First-principles data

[HSE06] YVO3 [Imma]: sizes of the largest moments within atomic spheres (V) = 1.50 μB [expt.: YVO3 (phase not stated): ordered moment = 1 μB (for V, C-type phase between 77 and 116 K, noncollinear, neutron scattering)]
[r2SCAN] Fe5SiC [Cmc21]: net moment = 1.65 μB per atom
[r2SCAN] Nb2Mo3 [P4/mmm]: absorption of a small sphere in water (400 to 700 nm) = 11 μm²/μm³, absorption of a small sphere in water (700 to 1350 nm) = 3.8 μm²/μm³
[r2SCAN] BaAuAl2Ge [I4mm]: mean Bader basin volume (Ba) = 25.4 Å³, mean Bader basin volume (Au) = 34.7 Å³, mean Bader basin volume (Al) = 11.1 Å³, mean Bader basin volume (Ge) = 30.2 Å³